With RPBE, we obtain for Cu(Al) Σ11 (113)/[1-10] symmetric tilt grain boundary, fcc Cu host with Al at the boundary (one solute atom per 0.85 nm²) (remark: the same calculation in r2SCAN missed its lab check) a segregation energy from a substitutional site in bulk Cu (negative if bound) (most stable site) of -0.06 eV.